Computed values

| Compound | System | Theory | Remark | Domain-wall energy per unit length (negative when stripes are favoured) [meV/Å] | Ratio of the peak polar displacement between domain walls to that of the monodomain layer |
|---|---|---|---|---|---|
| uncharged 180° domain wall in an SnS-type monolayer of SnGeS2 (Ge and S above, Sn and S below) | started on a row with a lower metal, two walls per 6 cells | GGA-PBEsol | not checked against measurements; the wall may be at a saddle, and functionals differ widely | 42.92 | 0.98 |